| formula | system | theory | remark | lowest-energy charge state throughout the monolayer WSe₂ gap [e] |
|---|---|---|---|---|
| an O vacancy near the interface of amorphous Al2O3 on monolayer WSe2 | 4.1 Å into the amorphous Al2O3 from interface 1, at a site bonded to 4 Al | HISS | one site in one model; shallow levels aren't counted; includes a wider rearrangement of the stack; a lower structure may be missing | 2 |